DFT results

- CsNa2CuSe2 (space group P4mm, #99), keeping the CsNa2CuTe2 lattice: HSEsol calculated VBM–CBM gap 1.3 eV